H/Si<sub>0.5</sub>Ge<sub>0.5</sub>(100)-(2×1) at a coverage of one H on each dimer atom, etch step (*Si)Ge(OH)3 + H2O(g) → *SiH + Ge(OH)4(g) (H2O breaking the last Ge-Si back bond; once the site has reacted with 2 H2O), at the Ge atom initially coordinated to three O at 1.78, 1.79 and 1.80 Å and one Si at 2.39 Å, breaking the 2.39 Å bond, 1.22 nm² supercell | rev-vdW-DF2//r2SCAN+rVV10 (remark: not checked against measurements; may include the relief of strain in an etched pit; one random arrangement of the alloy) | energy of reaction for infinitely separated reactants and products: 0.12 eV | reaction energy from separated reactants to adsorbed products: -0.35 eV | energy required to desorb the volatile reaction product: 0.46 eV
step in which adsorbed AlH(CH3)2F and adsorbed RuF4 react to give adsorbed Al(CH3)2F and adsorbed RuHF4 on Al/Ru-terminated RuAl(110) | RPBE//rev-vdW-DF2 (remark: this method puts whole depositions too far uphill) | reaction energy with each species adsorbed separately: -0.07 eV
a-InGaO (In:Ga = 1:5), O atom (bonded to 1 In and 2 Ga; 2.61 Å from the defect) at an O vacancy holding one H (charge +1; as H on metal; the missing O was bonded to 1 In and 2 Ga; nearest metals Ga at 1.7 Å, Ga at 1.8 Å, In at 2.6 Å, Ga at 3.3 Å and In at 3.7 Å) | HSE06 on r2SCAN geometries (remark: such values missed their lab check; a learned potential made the glass) | C_Q (e²qQ/h) of ¹⁷O: 6.41 MHz
Pd interstitial in a-Hf<sub>41</sub>Si<sub>11</sub>N<sub>48</sub>, inserted into the largest voids, then relaxed, average over sites | r2SCAN meta-GGA (remark: a learned potential made the glass) | q<sub>Bader</sub>(Pd) at the lowest-barrier saddle point: -0.73 e | Bader volume of Pd at the transition state of the easiest hop: 22.6 Å3 | local moment on the Pd atom at the top of the lowest migration barrier: 0 Bohr magnetons | Pd nearest-neighbor distance in the transition state of the easiest hop: 2.27 Å
otherwise uncovered (110) surface of GaAs, reaction CH3* → CH2* + H* (decomposition of an adsorbed fragment; the group's H moves to a surface Ga atom that is two bonds from its site, and its C atom bonds to a surface As atom that is bonded to its site) at two bonded surface atoms (Ga-CH3 and As-H), 1.35 nm² supercell | r2SCAN+rVV10 | ZPE contribution to the activation energy: -0.19 eV | ZPE correction to the reaction energy: -0.07 eV
amorphous InGaZnO<sub>4</sub> with a low mass density of 4.75 g cm⁻³, O atom (bonded to 3 In and 1 Ga; 3.37 Å from the defect) at an O vacancy with one H 3.0 Å away (charge -1; as H on metal; the missing O was bonded to 2 In and 1 Zn; the metals nearest to the vacant site are In at 1.4 Å, In at 2.4 Å, Zn at 2.6 Å, Ga at 3.1 Å and In at 3.7 Å) | r2SCAN meta-GGA (remark: not checked against measurements; a learned potential made the glass; metals trap two of the electrons, and in HSE06 such forms are almost never as stable as charge +1; without the cell's charged background, about 0.2 eV higher per unit of positive charge; with the core hole its sign may differ) | initial-state O 1s core-level binding energy shift relative to the O average in the defect-free film: -0.41 eV | ΔE<sub>B</sub>(O 1s, initial state) with respect to the same site in the defect-free cell: -0.08 eV
α-cristobalite SiO2(101) with 4.9 single silanols per nm², band of the O-H stretch of weakly hydrogen-bonded OH bonded to Si (the 2nd highest in wavenumber of 3 such; one mode per cell) at the reacting site after the step O-H* + HfI4 → O-HfI3* + HI, 1.6 nm² cell | r2SCAN+rVV10 (remark: such values missed their lab check in r2SCAN+rVV10; the product may have lower forms; rough for a hydrogen-bonded group) | fundamental frequency in the Morse oscillator model: 3511 1/cm
hafnium nitride (Fm-3m), rhodium diffusion via vacancies, N-site substitutional–vacancy pair, vacancy also on the N site | optB86b-vdW on r2SCAN geometries (remark: the same calculation in r2SCAN missed its lab check) | E<sub>a</sub> for diffusion at constant c<sub>v</sub>: 3.29 eV
NH<sub>2</sub>/NH-terminated β-Si<sub>3</sub>N<sub>4</sub>(0001) (6.0 NH<sub>2</sub> nm⁻², 6.0 NH nm⁻²), band of the Si-N stretch of NH bonded to Hf and Si (one mode per cell) at the reacting site before the step N-Hf(NH2)(NEtMe)2* + NH3 → N-Hf(NH2)2(NEtMe)* + HNEtMe (earlier: Hf(NEtMe)4 binds at N-H and loses NEtMe as HNEtMe, then NH3 replaces the grafted group's NEtMe with NH2, releasing HNEtMe), 1.5 nm² surface cell | DFT (PBEsol) (remark: not checked against measurements; rough, from few k-points) | IR band intensity per simulation cell (sum over both field directions parallel to the surface): 68 km/mol
InP(110) (initially clean) + 6.1 HCl(ads) per nm², 1.47 nm² supercell | rev-vdW-DF2//r2SCAN+rVV10 (remark: a rebuilt layer, which a real surface needn't reach; r2SCAN+rVV10 missed its lab check on level shifts) | modification-induced vacuum level shift, measured against the potential deep inside the slab: 1.58 eV
La interstitial in a-W<sub>2</sub>C, inserted into the largest voids, then relaxed, average over sites | PBEsol on r2SCAN geometries (remark: not checked against measurements; a learned potential made the glass) | solution energy relative to bulk La: 2.22 eV
a-Na<sub>2</sub>Si<sub>2</sub>O<sub>5</sub>, one N2 molecule, at one cell's bottleneck, in a ring of 2 Na, 4 Si and 6 O atoms, centred 2.23 Å from the nearest atom of the undisturbed glass, closest contact N to Na 2.44 Å | transition-state theory on r2SCAN+rVV10 (remark: not checked against measurements; a learned potential made the glass; uncertain by an order of magnitude or more; a real film may be far more permeable) | log10 of that cell's dilute-gas permeability in mol/(m s Pa) at 25 °C: -36.9 | log10 of that cell's dilute-gas permeability in mol/(m s Pa) at 200 °C: -28.9 | log10 of that cell's dilute-gas permeability in mol/(m s Pa) at 400 °C: -24.7